DFT results

At the rVV10 level, C2I4O2Pt2 (C2/c) (-1.5% biaxial strain in the (001) plane) (remark: doubtful) shows an orientationally averaged effective hole mass (harmonic average) of 1.955 mₑ.
According to r2SCAN, SrWF$_{6}$ (Fm-3m) (initialized in the I4/m phase) has a volume of 21 Å3/atom.